Simulation summary

| Formula | Space group | Case | Method | Separation of the gallium–nitrogen neighbours most extended by the load when sheared to 17.5% strain [Å] | Separation of the gallium–nitrogen neighbours most extended by the load when sheared to 21% strain [Å] | Separation of the gallium–nitrogen neighbours most extended by the load when sheared to 24.5% strain [Å] | Separation of the gallium–nitrogen neighbours most extended by the load when sheared to 28% strain [Å] | Separation of the gallium–nitrogen neighbours most extended by the load when sheared to 29.8% strain [Å] | Separation of the gallium–nitrogen neighbours most extended by the load when sheared to 31.5% strain [Å] |
|---|---|---|---|---|---|---|---|---|---|
| hexagonal GaN | P63mc | hexagonal wurtzite, shear plane (11-22), shear direction [-1-123], cell otherwise free to deform | r2SCAN | 2.010 | 2.022 | 2.034 | 2.044 | 2.049 | 2.052 |